1. Si0.5Ge0.5(100) (2×1) reconstruction with one F on each atom of the dimers, etch step (*Ge)SiF3 + HF(g) → *GeH + SiF4(g) (HF breaking the last Si-Ge back bond; once the site has reacted with 2 F2), four-coordinate silicon site, initial bond distances 1.56, 1.59 and 1.59 Å to fluorine and 2.36 Å to germanium, 1.22 nm² cell: RPBE//r2SCAN+rVV10 (remark: not checked against measurements; one random arrangement of the alloy) adsorption energy before reaction (negative if bound) 0.01 eV